Simulation summary

When the breaking of the silicon–silicon bond in Si(OH)₃-SiH₃ (a molecular model of silicon) by HF together with HCl in water (associative reaction path, 1 M etchant as a preformed complex, 3 added explicit waters) is calculated with ωB97M-V/SMD//B3LYP-D4 (remark: this method missed its lab check), the complexation free energy at 25 °C (reactant complex minus separated reactants) is 17.2 kJ mol⁻¹, the ΔG_TS1 referenced to the separate reactants (Si–F bond making and H transfer, T = 25 °C) is 59.7 kJ mol⁻¹, the free energy of the adduct intermediate relative to the isolated reactants at 25 °C is 44.9 kJ mol⁻¹, the G(TS2) − G(separated reactants) for Si–Si breaking with 2 H transfers at 25 °C is 89.3 kJ mol⁻¹ and the free energy of the product complex with respect to the isolated reactants at 25 °C is -121.7 kJ mol⁻¹.
We ran LC-ωPBE-D3(BJ)/SMD//B3LYP-D4 on Si–N bond cleavage by aqueous OH⁻ in the silicon nitride cluster model Si(OH)₂F-NHSiH₃ (with 3 extra explicit water molecules and 1 M etchant, via an associative route) (remark: this method missed its lab check) and found that its complexation free energy at 25 °C (reactant complex minus separated reactants) is -14.8 kJ mol⁻¹, its relative Gibbs free energy of TS1 (Si-O bond forming and 2 H transfers, 25 °C, separated reactants set to zero) is 37.1 kJ mol⁻¹, its relative free energy ΔG of the adduct IM1 at 25 °C (separated reactants taken as zero) is -16.8 kJ mol⁻¹, its G(TS2) − G(separated reactants) for H transfer at 25 °C is 17.0 kJ mol⁻¹, its ΔG(IM2) relative to isolated reactants (adduct, T = 25 °C) is 13.5 kJ mol⁻¹ and its Int3 adduct free energy vs. free reactants (25 °C) is -9.3 kJ mol⁻¹.
We ran PBE0-D3(BJ)/SMD//B3LYP-D4 on the aqueous cleavage of the Si-Si bond of SiH(OSiH3)2-SiH3 (a cluster model of silicon's native oxide) by HF (with 3 extra explicit water molecules and 1 M etchant, via an associative route) (remark: this method missed its lab check) and found that its complexation free energy at 25 °C (reactant complex minus separated reactants) is 34.9 kJ mol⁻¹, its relative Gibbs free energy of TS1 (Si-F bond forming and 2 H transfers, 25 °C, separated reactants set to zero) is 52.5 kJ mol⁻¹, its relative free energy ΔG of the adduct IM1 at 25 °C (separated reactants taken as zero) is 50.5 kJ mol⁻¹, its Gibbs free energy of TS2 (Si–Si bond cleavage) relative to the separated reactants at 25 °C is 90.9 kJ mol⁻¹, its Gibbs free energy of the second intermediate (bond cleaved, new group on the central atom) relative to the separated reactants at 25 °C is 70.4 kJ mol⁻¹ and its free energy of the product complex with respect to the isolated reactants at 25 °C is -77.9 kJ mol⁻¹.
We ran PBE0-D3(BJ)/SMD//B3LYP-D4 on Si–Si bond rupture in aqueous medium with OH⁻ as the etching species (silicon represented by the cluster SiHF₂–SiH₃) (with 3 extra explicit water molecules and 1 M etchant, via an associative route) (remark: this method missed its lab check) and found that its complexation free energy at 25 °C (reactant complex minus separated reactants) is 35.2 kJ mol⁻¹, its relative free energy ΔG of the adduct IM1 at 25 °C (separated reactants taken as zero) is -52.2 kJ mol⁻¹, its Gibbs free energy of TS2 (Si–Si bond cleavage) relative to the separated reactants at 25 °C is -7.2 kJ mol⁻¹, its Gibbs free energy of the second intermediate (bond cleaved, new group on the central atom) relative to the separated reactants at 25 °C is -16.9 kJ mol⁻¹, its Gibbs energy ΔG of transition state 3 (involving 2 hydrogen transfers) at 25 °C referenced to the reactants at infinite separation is -16.7 kJ mol⁻¹ and its free energy of the product complex with respect to the isolated reactants at 25 °C is -152.5 kJ mol⁻¹.
When In-Sb bond breaking by acid hydrolysis (H₃O⁺, aqueous) in the In(OH)₂(H₂O)-SbH₂ cluster model of InSb (reactants plus 3 explicit H2O, etchant conc. 1 M, hydrolysis route) is calculated with LC-ωPBE-D3(BJ)/SMD//B3LYP-D4 (remark: this method missed its lab check; includes the metal's uptake of water; the metal may hold too few waters), the complexation free energy at 25 °C (reactant complex minus separated reactants) is -27.2 kJ mol⁻¹, the Gibbs energy of the first transition state relative to the separated reactants (3 H transfers, 25 °C) is 77.5 kJ/mol, the free-energy change at 25 °C from the separated reactants to the intermediate with the bond unbroken and no new group besides water on the metal is 24.9 kJ mol⁻¹, the Gibbs free energy of TS2 (In–Sb bond cleavage) relative to the separated reactants at 25 °C is 52.0 kJ mol⁻¹ and the free energy of the product complex with respect to the isolated reactants at 25 °C is 28.5 kJ mol⁻¹.
When Si–N bond cleavage by F⁻ in the silicon nitride cluster model Si(OH)₃-NH₂ in aqueous solution (with 4 extra explicit water molecules and 1 M etchant, via an associative route) is calculated with DLPNO-CCSD(T)/CBS//B3LYP-D4 plus ωB97M-V/SMD solvation (remark: this method missed its lab check), the complexation free energy at 25 °C (reactant complex minus separated reactants) is 13.5 kJ mol⁻¹, the relative Gibbs energy of TS1 (Si-F formation, 25 °C, separated reactants taken as zero) is 44.0 kJ mol⁻¹, the relative free energy ΔG of the adduct IM1 at 25 °C (separated reactants taken as zero) is 24.7 kJ mol⁻¹, the G(TS2) − G(separated reactants) for H transfer at 25 °C is 42.6 kJ mol⁻¹, the ΔG(IM2) relative to isolated reactants (adduct, T = 25 °C) is 19.1 kJ mol⁻¹ and the ΔG(TS3, H transfer) vs. separated reactants at 25 °C is 21.1 kJ mol⁻¹.
When In-N cleavage by OH⁻(aq) in a model of InN in alkali (cluster: [In(OH)₃-NH₂]⁻) (reactants plus 3 explicit H2O, etchant conc. 1 M, hydrolysis route) is calculated with DLPNO-CCSD(T)/CBS//B3LYP-D4 plus ωB97M-V/SMD solvation (remark: this method missed its lab check; continuum solvation is poor at so high a charge; includes the metal's uptake of water; the metal may hold too few waters), the complexation free energy at 25 °C (reactant complex minus separated reactants) is -27.2 kJ mol⁻¹, the free energy change from the separate reactants to the In-N bond-breaking transition state at 25 °C is -7.1 kJ mol⁻¹ and the free energy of the product complex with respect to the isolated reactants at 25 °C is -20.9 kJ mol⁻¹.
We ran LC-ωPBE-D3(BJ)/SMD//B3LYP-D4 on Ge-Si bond breaking by H2O, with assistance from NH₃, in the water-solvated Ge(SiH₃)(OH)₂-SiH₃ cluster model of SiGe (with 3 extra explicit water molecules and 1 M etchant, via an associative route) (remark: this method missed its lab check) and found that its complexation free energy at 25 °C (reactant complex minus separated reactants) is 15.4 kJ mol⁻¹, its relative free energy ΔG of the adduct IM1 at 25 °C (separated reactants taken as zero) is 52.3 kJ mol⁻¹, its Gibbs free energy of the second intermediate (bond cleaved, new group on the central atom) relative to the separated reactants at 25 °C is 115.9 kJ mol⁻¹, its ΔG(TS3, H transfer) vs. separated reactants at 25 °C is 117.7 kJ mol⁻¹ and its free energy of the product complex with respect to the isolated reactants at 25 °C is -5.4 kJ mol⁻¹.